Calculated properties

WC gives tetragonal CsAcF₄ (space group P4/mmm) an electron effective mass of 0.50 electron masses. mBJ predicts that CuAgZnGeS4 (space group I-4) has an electron effective mass of 0.28 electron masses. LDA predicts that tetragonal NaLi₂GaI₄ (space group I4/mmm) has an electron effective mass of 0.23 electron masses. r2SCAN predicts that Li2LaAlO4 (space group I-42m) (remark: doubtful: two programs disagree under PBEsol) has an electron effective mass of 1.03 electron masses. rSCAN gives tetragonal AgAuAl₂S₄ (space group I4̄) an electron effective mass of 0.22 electron masses. r2SCAN gives trigonal BaMgCu₂V₂O₈ (space group P3̄) (remark: doubtful) an electron effective mass of 6.63 electron masses. PBEsol gives orthorhombic CaCu₂SiS₂Se₂ (space group Fmm2) (remark: doubtful: it relaxed to a cell whose proportions differ from the given one's by over 8%) an electron effective mass of 0.29 electron masses. AK13 predicts that tetragonal Na₂CdZrO₄ (space group I4̄) has an electron effective mass of 0.88 electron masses. r2SCAN gives trigonal CsZnSbBr₆ (space group P312) (remark: doubtful) an electron effective mass of 1.10 electron masses. TASK predicts that tetragonal ordered Sc₀.₅In₀.₂₅Al₀.₂₅N (space group P4mm) has an electron effective mass of 0.34 electron masses. LDA predicts that trigonal TlCdBiCl₆ (space group P312) has an electron effective mass of 0.96 electron masses. r2SCAN gives triclinic ordered PtI₁.₂₅Br₀.₇₅ (space group P1) an electron effective mass of 0.84 electron masses. TASK gives monoclinic ordered In₀.₅Al₀.₂₅Ga₀.₂₅S (space group C2) an electron effective mass of 0.23 electron masses. vdW-DF-C09 gives tetragonal La₂Hf₂O₅Se₂ (space group I4/mmm) an electron effective mass of 0.64 electron masses. optPBE-vdW gives monoclinic CaTlInBr₂Cl₂ (space group Cm) an electron effective mass of 0.61 electron masses. LDA predicts that β-SrCN2 (space group R-3m) (at 2 GPa) has an electron effective mass of 0.57 electron masses. r2SCAN gives rhombohedral ordered Ga₀.₇₅Al₀.₂₅As₀.₇₅Sb₀.₂₅ (space group R3m) an electron effective mass of 0.05 electron masses. r2SCAN+D3(BJ)-ATM gives monoclinic LiVS₃ (space group Cm) an electron effective mass of 1.55 electron masses. PBEsol gives Na3TeO3F3 (space group R3) an electron effective mass of 0.67 electron masses. r2SCAN gives cubic LiYPdGe (space group F4̄3m) an electron effective mass of 0.37 electron masses. PBEsol gives rhombohedral Ra₄BiP₃H₄ (space group R3m) an electron effective mass of 0.52 electron masses. PBEsol predicts that orthorhombic LiMgGaO₃ (space group Imm2) has an electron effective mass of 0.33 electron masses. PBEsol predicts that orthorhombic ordered In₀.₅Ga₀.₅Se (space group Pmn2₁) has an electron effective mass of 0.16 electron masses. AK13 predicts that monoclinic Y₃In₃Bi₂O₁₄ (space group C2) has an electron effective mass of 0.45 electron masses.